Simulation summary

[GGA-PBEsol] Gd2Cu2In (P4/mbm, tetragonal): density of states within about 0.2 eV of the Fermi energy = 0.769 states/eV per atom, Hill shear modulus = 32.74 GPa, E_Hill = 85.87 GPa, elastic modulus C11 = 111.1 GPa, elastic modulus C12 = 54.98 GPa, elastic modulus C13 = 63.71 GPa
[r²SCAN+D3(BJ)+SOC] Zr6SiAs2 (P-62m, hexagonal), lattice parameters set to Zr6SiSb2 values: density of states within about 0.2 eV of the Fermi energy = 0.363 states/eV per atom
[GGA-PBEsol] TaZrAl4 (F-43m, cubic): density of states within about 0.2 eV of the Fermi energy = 0.437 states/eV per atom
[LDA+SOC] WSnS2Se2 (P-3m1): density of states within about 0.2 eV of the Fermi energy = 0.298 states/eV per atom
[HSE] Mg2PdAl (P63/mmc, hexagonal): density of states within about 0.2 eV of the Fermi energy = 0.249 states/eV per atom, Hill shear modulus = 43.54 GPa, E_Hill = 110.4 GPa, elastic modulus C11 = 149.6 GPa, elastic modulus C12 = 80.35 GPa, elastic modulus C13 = 39.80 GPa
[GGA-PBEsol] Pb2FeNbO6 (Fm-3m, cubic), uniaxial strain ∥ [110]: +1.6% (remark: not the ground state; doubtful: two programs disagree under PBEsol): density of states within about 0.2 eV of the Fermi energy = 0.192 states/eV per atom
[HSE] In4NAs3 (Pmm2, orthorhombic), (001)-plane biaxial strain: +1.5%: density of states within about 0.2 eV of the Fermi energy = 0.014 states/eV per atom
[HSE] ZrHf4Co (P4/mmm, tetragonal), uniaxial strain ∥ [001]: -1.2%: density of states within about 0.2 eV of the Fermi energy = 0.759 states/eV per atom
[HSE] Ta3W (Immm), +3.6% shear strain between [100] and [010]: density of states within about 0.2 eV of the Fermi energy = 0.748 states/eV per atom, avg. Fermi velocity vF = 5.647 10⁵ m/s, strain-induced change in total energy = 4.662 meV/atom, tangential stress = 2.306 GPa
[vdW-DF-C09] Na5CuN2 (I4/mmm), at 6 GPa: density of states within about 0.2 eV of the Fermi energy = 0.337 states/eV per atom
[GGA-PBEsol] Hf2W2C3 (C2/m, monoclinic): density of states within about 0.2 eV of the Fermi energy = 0.388 states/eV per atom
[WC] Ca2PtAu (Amm2, orthorhombic), uniaxial [100] strain of +2.4%, laterally clamped: density of states within about 0.2 eV of the Fermi energy = 0.355 states/eV per atom, avg. Fermi velocity vF = 6.761 10⁵ m/s
[GGA-PBEsol] AgCu2GaTe4 (I-42m): density of states within about 0.2 eV of the Fermi energy = 0.585 states/eV per atom
[GGA-PBEsol] NiAs-type AlP (P63/mmc, hexagonal), (11-20)-plane biaxial strain: -2.25%: density of states within about 0.2 eV of the Fermi energy = 0.151 states/eV per atom, avg. Fermi velocity vF = 6.272 10⁵ m/s, strain-induced change in total energy = 10.58 meV/atom, average in-plane stress (σxx + σyy)/2 (tensile > 0) = -4.805 GPa
[DFT-LDA] Ca3Cu2O5 (Immm, orthorhombic), (010)-plane biaxial strain: +1%: density of states within about 0.2 eV of the Fermi energy = 0.238 states/eV per atom
[r²SCAN+D3(BJ)] BiTaTe4 (C2/m, monoclinic): density of states within about 0.2 eV of the Fermi energy = 0.262 states/eV per atom